First-principles data

Formula	Symmetry	Case	experimental value	Theory	Remark	Result
monoclinic CuP₂ (copper diphosphide)	P2₁/c	(010)-plane biaxial strain: -0.5%	-	DFT (PBE)	doubtful	(010) out-of-plane strain 0.464 %
orthorhombic GeSi₉	Imm2	-	-	GFN1-xTB (tight binding)	-	m_e* 0.37 m₀
L10 AuAg	-	under uniaxial strain of -1.5% in the [100] direction	-	MACE-MPA-0 (machine-learned potential)	-	E(ε) − E(0) 1.068 meV atom⁻¹; uniaxial tensile stress (negative in compression) -1.333 GPa
trigonal SnPt₂S₆	P-3m1	(0001)-plane biaxial strain: +2%	-	DFT-LDA	doubtful: the gap is so narrow that the bands may be crossed or inverted	calculated direct gap E_g,dir 0.943 eV
PbO	-	sheet, -1.5% uniaxial strain in its plane, at right angles to a shortest lattice vector	-	HSE06@PBE	-	calculated direct gap E_g,dir 3.538 eV
NbZr3O8	Pmm2	-	-	SevenNet-0 (machine-learned potential)	-	cell volume per atom 11.6 Å³ per atom
monoclinic ScAlN₂	C2/m	(010)-plane biaxial strain: -0.8%	-	DFT (PBEsol)	-	longest N–X distance (X = first-shell neighbor) 2.226 Å; (010) out-of-plane strain 0.350 %
tetragonal Ti₂NbN₃	I4/mmm	(001)-plane biaxial strain: +2.4%	-	DFT (PBEsol)	-	cell parameter a 3.096 Å; c-axis length 12.67 Å; density ρ 6.309 g/cm3; average nearest-neighbor distance ⟨d_NN⟩ 2.081 Å; minimum distance from Nb to its nearest neighbors 2.149 Å; longest Nb–X distance (X = first-shell neighbor) 2.189 Å
rhombohedral Cd₂SnGeO₆	R3	-	-	DFT (PBE)	-	m_e* 0.14 m₀
alpha-Bi₂SeO₅	-	(100)-plane biaxial strain: -1.5%	-	r²SCAN+D4	-	m_e* 0.72 m₀
trigonal Nb₂Mo₂S₅Se₃	P3m1	-	-	PBE+D3(BJ)	-	cell volume per atom 18.9 Å³ per atom
K5Cl4I	R-3m	-	-	vdW-DF-cx	-	compression modulus 16 GPa
rock-salt SrS	Fm-3m	-	zone-centre TO phonon = 185 cm⁻¹	r2SCAN meta-GGA	without LO-TO splitting	highest optical phonon frequency at Γ 185 1/cm
tetragonal Ba₂CuTeO₆	I4/mmm	-	-	DFT (PBE)	-	calculated bandgap energy 0.00 eV
hexagonal WMoCo₆	P-6m2	under uniaxial strain of +1.5% in the [11-20] direction	-	SevenNet-0 (machine-learned potential)	-	cell volume per atom 11.6 Å³ per atom
orthorhombic PbZrO₃ (lead(II) zirconate)	Amm2	(001)-plane biaxial strain: -2%	-	HSE06@PBE	-	calculated direct gap E_g,dir 4.137 eV
orthorhombic In₄N₃As	Amm2	(010)-plane biaxial strain: -1%	-	GFN1-xTB (tight binding)	-	cell volume per atom 19.2 Å³ per atom
tetragonal Ru₂CoPd	P4/mmm	-	-	DFT (PBE)	-	density ρ 11.40 g/cm3; average nearest-neighbor distance ⟨d_NN⟩ 2.588 Å; cell parameter a 2.656 Å; c-axis length 7.584 Å; ⟨d⟩ from the Ru site to its 13 NNs 2.730 Å
WS₂ (tungsten(IV) sulfide)	-	two-dimensional structure	-	r2SCAN meta-GGA	-	maximum zone-centre phonon frequency ω_max of the modelled cell 436.6 1/cm
monoclinic CoPdGeSi	Pm	-	-	WC	-	density of states N(E) averaged over approximately E_F ± 0.2 eV 0.378 states/eV per atom
trigonal Mg₄S₂SeTe	P3m1	-	-	DFT (PBE)	-	hole eff. mass (directional harmonic avg.) 0.486 m₀; Voigt–Reuss–Hill shear modulus 15.89 GPa; polycrystalline Young's modulus (Hill) 42.69 GPa; elastic stiffness constant C11 69.34 GPa; elastic stiffness constant C12 36.34 GPa
cubic perovskite rubidium magnesium trifluoride	-	-	-	DFT (PBEsol)	-	calculated bandgap energy 7.12 eV
rhombohedral NaNbN₂	R-3m	under uniaxial strain of +1% in the [1-100] direction	-	PBE0@PBE	-	calculated direct gap E_g,dir 3.086 eV
inverse Heusler Ti₂CoSi	-	-	-	DFT (PBE)	without LO-TO splitting	highest optical phonon frequency at Γ 324 1/cm